Computed values

When ScInS2 (space group P63/mmc) (-1.5% biaxial strain in the (0001) plane) is calculated with PBEsol+D3(BJ)-ATM, the mean atomic volume is 20 Å³/atom. We ran PET-OMAD-S (machine-learned potential) on rhombohedral Li4 N2 Zn1 (space group R-3m) and found that its G_H is 46.57 GPa, its isotropic Young's modulus in the Voigt–Reuss–Hill (VRH) scheme is 113.8 GPa, its elastic constant C11 is 124.4 GPa, its elastic constant C12 is 26.26 GPa, its elastic constant C13 is 27.16 GPa and its elastic constant C33 is 222.7 GPa. When tetragonal Ga1 Pd1 Rh2 (space group I4/mmm) is calculated with LDA, the calculated E_g is 0.0 eV. We ran r2SCAN on orthorhombic Ge1 Si1 W1 (space group Cmmm) and found that its calculated E_g is 0.0 eV. We ran r2SCAN+D3(BJ) on 3R-WS2 (space group R3m) (+6.75% shear strain between [11-20] and [0001]) and found that its min. optical phonon freq. at Γ (imag. as negative) is 297.5 cm-1. When monoclinic Ga1 Nb1 O4 (space group P2/c) is calculated with PBEsol (remark: without LO-TO splitting), the top zone-centre optical mode is 806 cm-1. We ran PBEsol on CaPdCuP2 (space group I-4m2) and found that its E_form is -0.8 eV per atom. When tetragonal As1 Co1 V1 (space group P4/nmm) is calculated with PBEsol+SOC, the mean density of states in a window of roughly ±0.4 eV centred on E_F is 1.087 states/eV per atom. We ran r2SCAN on cubic Ni1 Si1 Ta1 (space group F-43m) (pressurized to 20 GPa) (remark: without LO-TO splitting) and found that its top zone-centre optical mode is 357 cm-1. When monoclinic S1 Se3 Zn4 (space group Cm) ((001) in-plane biaxial strain of -0.5%) is calculated with r2SCAN (remark: without LO-TO splitting), the top zone-centre optical mode is 303 cm-1. When orthorhombic In2 S3 (space group Imm2) (uniaxial strain ε = +1% along [100]) is calculated with r2SCAN, the longest S–X distance (X = first-shell neighbor) is 2.521 Å and the mean transverse normal strain is -0.274 %. We ran LAK on Sr2CaPbTe4 (space group P2/m) and found that its m_h* (harmonic average over directions) is 0.880 m0. When tetragonal Ba1 Be2 Sb2 (space group I4/mmm) is calculated with MACE-MPA-0 (machine-learned potential) (remark: doubtful: the cell is unstable against strain in DFT), the elastic constant C44 is 2.95 GPa and the ν_H is 0.416. When tetragonal Be1 Cu2 Pb1 Se4 (space group I-42m) is calculated with r2SCAN, the mean atomic volume is 22 Å³/atom. When tetragonal Ir1 Ta2 W2 (space group I4/mmm) is calculated with optB88-vdW, the calculated E_g is 0.0 eV. When rhombohedral Al3 Co1 Ta2 (space group R-3m) is calculated with WC, the mean atomic volume is 15 Å³/atom. We ran PBEsol on RhSn2 (space group I4/mcm) (+2% biaxial strain in the (001) plane, other dimensions held) and found that its min. optical phonon freq. at Γ (imag. as negative) is 75.59 cm-1. When rhombohedral Al1 Li1 O6 Sn2 (space group R3) is calculated with SevenNet-0+D3(BJ) (machine-learned potential), the mean atomic volume is 11 Å³/atom. When Nb9Fe2Ru (space group C2/m) (-1% biaxial strain in the (001) plane) is calculated with SevenNet-0 (machine-learned potential) (remark: without LO-TO splitting), the top zone-centre optical mode is 178 cm-1. We ran HISS on double perovskite Ba2ScNbO6 (space group Fm-3m) and found that its calculated E_g is 5.0 eV. When orthorhombic Ta2 Ti1 W3 (space group Cmm2) is calculated with optPBE-vdW, the mean atomic volume is 17 Å³/atom. We ran PET-OMat-S (machine-learned potential) on orthorhombic Cu6 Hf1 Ni4 Zr1 (space group Immm) and found that its transverse acoustic velocity v_T in polycrystalline form is 2.610 km/s and its Debye temperature Θ_D from the average sound velocity is 366.8 K. When tetragonal K1 La1 O6 Zr2 (space group P4/mmm) is calculated with PBEsol (remark: without LO-TO splitting), the top zone-centre optical mode is 755 cm-1. When trigonal Lu3 N2 (space group P-3m1) is calculated with optB88-vdW, the mean density of states in a window of roughly ±0.2 eV centred on E_F is 0.290 states/eV per atom.